{"compound": "adsorbed Al(C2H5)3Br on Al-terminated Al3Ta(110)", "method": "rev-vdW-DF2", "Bader net charge Q_ads [e]": -0.88, "ΔΦ_ads at an area of 1.4 nm² per adsorbate [eV]": 0.41, "largest harmonic frequency of the adsorbed species [cm⁻¹]": 3000}
{"compound": "SiBrCl adsorbed on Si-terminated ZrSi2(021) (axes c < a < b)", "method": "rev-vdW-DF2", "remark": "some starts fell apart, so it may be short-lived", "Bader net charge Q_ads [e]": -0.27, "ΔΦ_ads at an area of 0.92 nm² per adsorbate [eV]": 0.18, "largest harmonic frequency of the adsorbed species [cm⁻¹]": 487}